compound & case & functional & Bader charge of Ru (ground state) [e] & Bader charge of Ru (with the core hole, counting its charge) [e] \\
\hline
clean (10-10) surface of ruthenium & surface Ru atom (bonded to 10 Ru; 0.7 Å below the surface's top heavy atom; one of 8 alike) & r2SCAN on r2SCAN+rVV10 geometries & -0.02 & -0.32 \\